DFT results

crystal & space group & case & method & remark & result \\
\hline
clean amorphous Al$_{2}$O$_{3}$ surface & - & Cl atom (bonded to Al, and to Al of the surface; Cl-Al 2.61 Å, Cl-surface Al 2.18 Å) of intact adsorbed AlCl3, θ = 0.90 nm⁻² & PBEsol ΔSCF on r²SCAN+rVV10 geometries & its lab check passed, but had no case like this; one small patch, and a learned potential made the glass; partly dissociated, with a bond stretched by over 18%; a bond of the surface opens & core-level Cl 2p3/2 binding energy (from the vacuum level of the adsorbate-free surface, calibrated to one measured line) 205.47 eV \\
reaction NiCp2(g) + SiH3CH3(g) → NiSi(s) + 5/3 CpH(g) + 2/3 CH2CHCCH(g) + 5/3 H2(g) & - & - & optB88-vdW//rev-vdW-DF2 & this method missed its lab check, putting depositions too far uphill & electronic reaction energy 0.34 eV; reaction free energy with each gas at 1 bar (200 °C) -1.07 eV; reaction free energy with each gas at 1 bar (300 °C) -1.33 eV; reaction free energy with each gas at 1 bar (400 °C) -1.59 eV \\
pristine Mo(110) & - & band of the symmetric C-H stretch of CH2 bonded to C and three Mo (one mode per cell) at the reacting site before the step Et* → CH2=CH2* + H* (earlier: Et is adsorbed alone), 1.1 nm² surface cell & rev-vdW-DF2 & such values missed their lab check in r2SCAN+rVV10 & harmonic wavenumber 2575 cm-1 \\
Al (aluminum) & Fm-3m & randomly placed In atoms on Al sites, concentration of 5.8 per 100 host sites & DFT-PBEsol & - & shortest distance from In to the nearest In 2.97 Å; shortest distance from In to the nearest Al 2.86 Å; shortest distance from Al to the nearest Al 2.74 Å \\
bond-switching model of amorphous SiO$_{2}$ at normal density & - & reaction Si-O + H2 → Si-H + H-O of one molecule with one Si-O bond, for one 1.62 Å Si–O bond chosen for its low-energy transition state, attacked Si coordinated by 4 O, leaving O by 2 Si, Si–O–Si angle 122° & PBE0-D3(BJ) on r²SCAN+rVV10 geometries & the same calculation in r2SCAN+rVV10 missed its lab check on reaction energies; the glass is a bond-switching model; the attacked bond doesn't fully break & reaction energy (from the free gas and the empty glass, negative if favourable) 0.93 eV \\
amorphous Ga-Zn oxide (Ga:Zn = 2:1) & - & O atom (bonded to 2 Ga and 1 Zn; 3.63 Å from the defect) at interstitial H (charge -1; as H on metal; nearest metals Ga at 1.7 Å, Zn at 1.8 Å, Ga at 2.2 Å, Zn at 3.0 Å and Ga at 3.1 Å) & HSE06 on r²SCAN geometries & such values missed their lab check; a learned potential made the glass; usually not the lowest form at this charge; the sign means little, as η is near 1 & quadrupole coupling C_Q of ¹⁷O -4.75 MHz \\
antipolar orthorhombic (Pbca) ZrO2 with La on 6.25% of the cation sites and compensating vacancies on 1.56% of the O sites & - & clamped to the polar phase's (111) plane at +1% biaxial strain, in its own lowest orientation, one quasi-random Zr30La2O63 cell & r²SCAN+rVV10 & not checked against measurements & shortest edge of the pseudocubic cell 5.085 Å; middle edge of the pseudocubic cell 5.142 Å; longest edge of the pseudocubic cell 5.309 Å \\
Si3N4 on the polar faces of GaN & - & N atom (bonded to 4 Ga at 1.93 to 1.98 Å; 3.1 Å from the defect's centre; 6.0 Å into the GaN from the interface at the N face (000-1) of GaN) at an N vacancy (charge +1; 6.0 Å into the GaN from the interface at the N face (000-1) of GaN) in a stack & r²SCAN ΔSCF on HSE06 geometries & atoms' shifts narrowly missed their lab check; one small model of the interface & core-level N 1s binding-energy shift (relative to the same atom without the defect) 0.40 eV \\